the study of adsorption in HSE06+D4 (starting from r2SCAN's structures) gives a (101)-oriented Pd3Ge surface [I4/mcm] an adsorption energy of hydrogen from HSE06 with the D4 dispersion correction of -0.69 eV, an adsorption energy of sulfur from HSE06 with the D4 dispersion correction of -1.02 eV and an E_ads(H) − E_ads(S) (HSE06+D4) of 0.33 eV.

the study of adsorption in HSE06+D4 (starting from r2SCAN's structures) gives a (100)-oriented Cs2TiAs2O8 surface [Pnma] an adsorption energy of hydrogen from HSE06 with the D4 dispersion correction of -0.05 eV.